First-principles data

[r²SCAN+rVV10] antipolar orthorhombic Pbca ZrO2, in-plane lattice fixed to the polar phase's (111) plane at +3% biaxial strain, most stable orientation of this phase (remark: not checked against measurements): energy relative to the polar Pca21 film = 6.6 meV per formula unit
[DFT-PBEsol] polar orthorhombic (Pca21) HfO2 with Al on 6.25% of the cation sites and compensating vacancies on 1.56% of the O sites, εxx = εyy = -3% referred to the polar phase's (001) plane, this phase's own lowest-energy orientation, one SQS realization, Hf30Al2O63 (remark: not checked against measurements): energy relative to the polar Pca21 film = -55.3 meV per formula unit
[r²SCAN+rVV10] tetragonal (P42/nmc) HfO2 with Si on 6.25% of the cation sites, clamped to the polar phase's (111) plane at 0% biaxial strain, in its own lowest orientation, one quasi-random Hf30Si2O64 cell (remark: this method missed its lab check; the tetragonal cell is distorted, and is tetragonal only on average): energy relative to the polar Pca21 film = -12.6 meV per formula unit
[HSE06 on r²SCAN+rVV10 geometries] Ca-doped monoclinic ZrO2 (P21/c) with Ca on 3.12% of cation sites and charge-compensating vacancies on 1.56% of O sites, εxx = εyy = +2% referred to the polar phase's (001) plane, this phase's own lowest-energy orientation, one SQS realization, Zr31CaO63 (remark: not checked against measurements): energy relative to the polar Pca21 film = -93.0 meV per formula unit
[DFT-PBEsol] Mg-doped monoclinic ZrO2 (P21/c) with Mg on 3.12% of cation sites and charge-compensating vacancies on 1.56% of O sites, εxx = εyy = +2% referred to the polar phase's (111) plane, this phase's own lowest-energy orientation, one SQS realization, Zr31MgO63 (remark: not checked against measurements): energy relative to the polar Pca21 film = -17.0 meV per formula unit
[HSE06 on r²SCAN+rVV10 geometries] monoclinic (P21/c) HfO2 with Ca on 3.12% of the cation sites and compensating vacancies on 1.56% of the O sites, clamped to the polar phase's (001) plane at -2% biaxial strain, in its own lowest orientation, one quasi-random Hf31CaO63 cell (remark: not checked against measurements): energy relative to the polar Pca21 film = -47.1 meV per formula unit
[r²SCAN+rVV10] P21/c phase of HfO2, in-plane lattice fixed to the polar phase's (011) plane at +2% biaxial strain, most stable orientation of this phase (remark: not checked against measurements): energy relative to the polar Pca21 film = 27.6 meV per formula unit
[DFT-r2SCAN] tetragonal (P42/nmc) phase of ZrO2 doped with Y on 6.25% of cation sites, with 1.56% of the O sites vacant for charge compensation, εxx = εyy = +1% referred to the polar phase's (001) plane, this phase's own lowest-energy orientation, one SQS realization, Zr30Y2O63 (remark: the same calculation in r2SCAN+rVV10 missed its lab check; the tetragonal cell has distorted in this method): energy relative to the polar Pca21 film = 15.0 meV per formula unit
[HSE06 on r²SCAN+rVV10 geometries] polar orthorhombic (Pca21) Hf0.5Zr0.5O2 with Ga on 6.25% of the cation sites and compensating vacancies on 1.56% of the O sites, εxx = εyy = 0% referred to the polar phase's (111) plane, this phase's own lowest-energy orientation, one SQS realization, Hf15Zr15Ga2O63 (remark: not checked against measurements): energy relative to the polar Pca21 film = 0.0 meV per formula unit
[DFT (LDA)] antipolar Pbca-Hf0.5Zr0.5O2 with 6.25% of the host cations replaced by germanium, εxx = εyy = -1% referred to the polar phase's (111) plane, this phase's own lowest-energy orientation, one SQS realization, Hf15Zr15Ge2O64 (remark: not checked against measurements): energy relative to the polar Pca21 film = -6.2 meV per formula unit
[HSE06 on r²SCAN+rVV10 geometries] Hf0.5Zr0.5O2 + 6.25 at.% La (cation basis), orthorhombic Pbca, antipolar, with 1.56% of O sites empty to balance the dopant charge, εxx = εyy = -1% referred to the polar phase's (001) plane, this phase's own lowest-energy orientation, one SQS realization, Hf15Zr15La2O63 (remark: not checked against measurements): energy relative to the polar Pca21 film = -10.1 meV per formula unit
[HSE06 on r²SCAN+rVV10 geometries] m-phase Hf0.5Zr0.5O2 (P21/c) with a cerium content of 6.25% of all cations, εxx = εyy = +2% referred to the polar phase's (111) plane, this phase's own lowest-energy orientation, one SQS realization, Hf15Zr15Ce2O64 (remark: not checked against measurements): energy relative to the polar Pca21 film = -3.6 meV per formula unit
[DFT-PBEsol] antipolar orthorhombic (Pbca) ZrO2 with Sc on 6.25% of the cation sites and compensating vacancies on 1.56% of the O sites, clamped to the polar phase's (111) plane at +3% biaxial strain, in its own lowest orientation, one quasi-random Zr30Sc2O63 cell (remark: not checked against measurements; the polar phase is strongly distorted): energy relative to the polar Pca21 film = 7.3 meV per formula unit
[DFT-PBEsol] HfO2 + 3.12 at.% Ba (cation basis), orthorhombic Pbca, antipolar, with 1.56% of O sites empty to balance the dopant charge, εxx = εyy = +3% referred to the polar phase's (001) plane, this phase's own lowest-energy orientation, one SQS realization, Hf31BaO63 (remark: not checked against measurements): energy relative to the polar Pca21 film = -37.0 meV per formula unit
[r²SCAN+rVV10] tetragonal (P42/nmc) ZrO2 with Ti on 6.25% of the cation sites, clamped to the polar phase's (111) plane at 0% biaxial strain, in its own lowest orientation, one quasi-random Zr30Ti2O64 cell (remark: this method missed its lab check): energy relative to the polar Pca21 film = 18.5 meV per formula unit
[DFT-PBEsol] polar orthorhombic (Pca21) Hf0.5Zr0.5O2 with Gd on 6.25% of the cation sites and compensating vacancies on 1.56% of the O sites, clamped to the polar phase's (111) plane at -1% biaxial strain, in its own lowest orientation, one quasi-random Hf15Zr15Gd2O63 cell (remark: not checked against measurements): energy relative to the polar Pca21 film = 0.0 meV per formula unit
[HSE06 on r²SCAN+rVV10 geometries] ZrO2 + 3.12 at.% Ba (cation basis), orthorhombic Pbca, antipolar, with 1.56% of O sites empty to balance the dopant charge, εxx = εyy = -3% referred to the polar phase's (111) plane, this phase's own lowest-energy orientation, one SQS realization, Zr31BaO63 (remark: not checked against measurements): energy relative to the polar Pca21 film = -29.0 meV per formula unit
[r²SCAN+rVV10] tetragonal (P42/nmc) phase of ZrO2 doped with Sr on 3.12% of cation sites, with 1.56% of the O sites vacant for charge compensation, εxx = εyy = +1% referred to the polar phase's (001) plane, this phase's own lowest-energy orientation, one SQS realization, Zr31SrO63 (remark: this method missed its lab check; the tetragonal cell is distorted, and is tetragonal only on average): energy relative to the polar Pca21 film = 26.3 meV per formula unit
[DFT-r2SCAN] polar orthorhombic (Pca21) ZrO2 with Gd on 6.25% of the cation sites and compensating vacancies on 1.56% of the O sites, εxx = εyy = -1% referred to the polar phase's (001) plane, this phase's own lowest-energy orientation, one SQS realization, Zr30Gd2O63 (remark: not checked against measurements): energy relative to the polar Pca21 film = 0.0 meV per formula unit
[HSE06 on r²SCAN+rVV10 geometries] antipolar orthorhombic (Pbca) ZrO2 with Si on 6.25% of the cation sites, clamped to the polar phase's (111) plane at 0% biaxial strain, in its own lowest orientation, one quasi-random Zr30Si2O64 cell (remark: not checked against measurements): energy relative to the polar Pca21 film = 40.7 meV per formula unit
[DFT-PBEsol] P21/c phase of Hf0.5Zr0.5O2, εxx = εyy = +1% referred to the polar phase's (111) plane, this phase's own lowest-energy orientation, one SQS realization, Hf16Zr16O64 (remark: not checked against measurements): energy relative to the polar Pca21 film = 15.8 meV per formula unit
[DFT-r2SCAN] antipolar orthorhombic (Pbca) ZrO2 with Al on 6.25% of the cation sites and compensating vacancies on 1.56% of the O sites, clamped to the polar phase's (111) plane at 0% biaxial strain, in its own lowest orientation, one quasi-random Zr30Al2O63 cell (remark: not checked against measurements): energy relative to the polar Pca21 film = 15.2 meV per formula unit
[DFT-PBEsol] non-polar orthorhombic Hf0.5Zr0.5O2 (space group Pbcn) doped with 6.25 cat.% Ti, εxx = εyy = -3% referred to the polar phase's (001) plane, this phase's own lowest-energy orientation, one SQS realization, Hf15Zr15Ti2O64 (remark: not checked against measurements): energy relative to the polar Pca21 film = -2.6 meV per formula unit
[DFT-PBEsol] Ca-doped monoclinic Hf0.5Zr0.5O2 (P21/c) with Ca on 3.12% of cation sites and charge-compensating vacancies on 1.56% of O sites, εxx = εyy = +3% referred to the polar phase's (001) plane, this phase's own lowest-energy orientation, one SQS realization, Zr16Hf15CaO63 (remark: not checked against measurements): energy relative to the polar Pca21 film = -112.4 meV per formula unit
[DFT-r2SCAN] Y/Nb co-doped tetragonal ZrO2 (P42/nmc) with 6.25% Y and 6.25% Nb on the cation sites, εxx = εyy = 0% referred to the polar phase's (001) plane, this phase's own lowest-energy orientation, one SQS realization, Zr28Y2Nb2O64 (remark: the same calculation in r2SCAN+rVV10 missed its lab check): energy relative to the polar Pca21 film = 17.4 meV per formula unit
[DFT (LDA)] tetragonal (P42/nmc) phase of Hf0.5Zr0.5O2 doped with Mg on 3.12% of cation sites, with 1.56% of the O sites vacant for charge compensation, εxx = εyy = -2% referred to the polar phase's (001) plane, this phase's own lowest-energy orientation, one SQS realization, Zr16Hf15MgO63 (remark: the same calculation in r2SCAN+rVV10 missed its lab check): energy relative to the polar Pca21 film = 12.7 meV per formula unit
[HSE06 on r²SCAN+rVV10 geometries] polar Pca2₁ phase of HfO2 with 6.25 cat.% Ti, εxx = εyy = +3% referred to the polar phase's (111) plane, this phase's own lowest-energy orientation, one SQS realization, Hf30Ti2O64 (remark: not checked against measurements): energy relative to the polar Pca21 film = 0.0 meV per formula unit
[DFT-r2SCAN] antipolar Pbca-HfO2 with 6.25% of the host cations replaced by cerium, εxx = εyy = -2% referred to the polar phase's (001) plane, this phase's own lowest-energy orientation, one SQS realization, Hf30Ce2O64 (remark: not checked against measurements): energy relative to the polar Pca21 film = -39.9 meV per formula unit
[DFT-r2SCAN] tetragonal (P42/nmc) phase of HfO2 doped with Sr on 3.12% of cation sites, with 1.56% of the O sites vacant for charge compensation, εxx = εyy = +1% referred to the polar phase's (111) plane, this phase's own lowest-energy orientation, one SQS realization, Hf31SrO63 (remark: the same calculation in r2SCAN+rVV10 missed its lab check; the tetragonal cell is distorted, and is tetragonal only on average): energy relative to the polar Pca21 film = 36.2 meV per formula unit
[DFT (LDA)] Hf0.5Zr0.5O2 + 6.25 at.% Sc (cation basis), orthorhombic Pbca, antipolar, with 1.56% of O sites empty to balance the dopant charge, εxx = εyy = -2% referred to the polar phase's (111) plane, this phase's own lowest-energy orientation, one SQS realization, Hf15Zr15Sc2O63 (remark: not checked against measurements): energy relative to the polar Pca21 film = -16.6 meV per formula unit
[r²SCAN+rVV10] Hf0.5Zr0.5O2 + 6.25 at.% Al (cation basis), orthorhombic Pbca, antipolar, with 1.56% of O sites empty to balance the dopant charge, εxx = εyy = -1% referred to the polar phase's (111) plane, this phase's own lowest-energy orientation, one SQS realization, Hf15Zr15Al2O63 (remark: not checked against measurements): energy relative to the polar Pca21 film = -0.5 meV per formula unit
[DFT-PBEsol] monoclinic P21/c phase of Hf0.5Zr0.5O2 with 1.56% uncompensated vacancies on the O sublattice, εxx = εyy = -2% referred to the polar phase's (001) plane, this phase's own lowest-energy orientation, one SQS realization, Hf16Zr16O63 (remark: not checked against measurements): energy relative to the polar Pca21 film = -40.4 meV per formula unit